First-principles data

## In₂Ag₂SiS₆ (Cc), nitrogen interstitial
the study of a defect in DD-RSH-CAM (with r2SCAN's lattice and size correction) results
donor level below the CBM (DD-RSH-CAM): 2.07 eV
DD-RSH-CAM acceptor transition level of the defect relative to the valence band maximum: 1.74 eV
distance of the deepest charge transition level from the closer band edge, calculated with DD-RSH-CAM: 1.04 eV

## Bi₂Se₃O₁₀ (C2/c), germanium replacing bismuth
the study of a defect in DD-RSH-CAM (with r2SCAN's lattice and size correction) results
donor level below the CBM (DD-RSH-CAM): 3.06 eV
DD-RSH-CAM acceptor transition level of the defect relative to the valence band maximum: 3.52 eV
distance of the deepest charge transition level from the closer band edge, calculated with DD-RSH-CAM: 3.06 eV

## Nb₃LiO₈ (P2₁/c), sodium interstitial
the study of a defect in DD-RSH-CAM (with r2SCAN's lattice and size correction) results
donor level below the CBM (DD-RSH-CAM): 0.94 eV
distance of the deepest charge transition level from the closer band edge, calculated with DD-RSH-CAM: 0.94 eV

## 2H-SiC (P6₃mc), nickel interstitial
the study of a defect in DD-RSH-CAM (with r2SCAN's lattice and size correction) results
donor level below the CBM (DD-RSH-CAM): 1.36 eV
distance of the deepest charge transition level from the closer band edge, calculated with DD-RSH-CAM: 1.36 eV

## β-MoMgO₄, hydrogen interstitial
the study of a defect in DD-RSH-CAM (with r2SCAN's lattice and size correction) results
donor level below the CBM (DD-RSH-CAM): 3.17 eV
DD-RSH-CAM acceptor transition level of the defect relative to the valence band maximum: 7.10 eV
distance of the deepest charge transition level from the closer band edge, calculated with DD-RSH-CAM: 3.17 eV
DD-RSH-CAM defect formation energy of the +1 hydrogen interstitial at the valence band edge (relative to gaseous H₂): -3.75 eV

## ordered GaAs₀.₈₇₅P₀.₁₂₅ (F-43m), gallium self-interstitial
a hydrogen-like model (on r2SCAN's band mass) results
remark: a hydrogen-like estimate
donor level below the CBM (DD-RSH-CAM): 0.01 eV

## In₂BaO₄ (P2₁/c), silver interstitial
the study of a defect in DD-RSH-CAM (in r2SCAN's lattice) results
donor level below the CBM (DD-RSH-CAM): 0.19 eV
DD-RSH-CAM acceptor transition level of the defect relative to the valence band maximum: 3.73 eV
distance of the deepest charge transition level from the closer band edge, calculated with DD-RSH-CAM: 1.20 eV

## Sc₂Se₂S (C2/m), hydrogen interstitial
the study of a defect in DD-RSH-CAM (with r2SCAN's lattice and size correction) results
donor level below the CBM (DD-RSH-CAM): 0.13 eV
DD-RSH-CAM acceptor transition level of the defect relative to the valence band maximum: 1.69 eV
distance of the deepest charge transition level from the closer band edge, calculated with DD-RSH-CAM: 0.13 eV
DD-RSH-CAM defect formation energy of the +1 hydrogen interstitial at the valence band edge (relative to gaseous H₂): 0.15 eV

## BaTi5O11 (P21/c), Al on Ti's site
the study of a defect in DD-RSH-CAM (with r2SCAN's lattice and size correction) results
donor level below the CBM (DD-RSH-CAM): 3.55 eV
DD-RSH-CAM acceptor transition level of the defect relative to the valence band maximum: 1.98 eV
distance of the deepest charge transition level from the closer band edge, calculated with DD-RSH-CAM: 1.98 eV

## In₃AsP₂ (Cc), bismuth replacing indium
the study of a defect in DD-RSH-CAM (with r2SCAN+rVV10's lattice and size correction) results
donor level below the CBM (DD-RSH-CAM): 0.34 eV
distance of the deepest charge transition level from the closer band edge, calculated with DD-RSH-CAM: 0.34 eV

## epsilon-InSe, indium self-interstitial
a hydrogen-like model (on r2SCAN+rVV10's band mass) results
remark: a hydrogen-like estimate
donor level below the CBM (DD-RSH-CAM): 0.02 eV

## ordered MgTe₀.₅Se₀.₅ (R3m), indium replacing magnesium
the study of a defect in DD-RSH-CAM (with r2SCAN+rVV10's lattice and size correction) results
donor level below the CBM (DD-RSH-CAM): 0.59 eV
DD-RSH-CAM acceptor transition level of the defect relative to the valence band maximum: 2.77 eV
distance of the deepest charge transition level from the closer band edge, calculated with DD-RSH-CAM: 0.59 eV

## ordered In₁.₅Ga₀.₅O₃ (Ia-3), hydrogen interstitial
a hydrogen-like model (on r2SCAN's band mass) results
remark: a hydrogen-like estimate
donor level below the CBM (DD-RSH-CAM): 0.02 eV
distance of the deepest charge transition level from the closer band edge, calculated with DD-RSH-CAM: 0.02 eV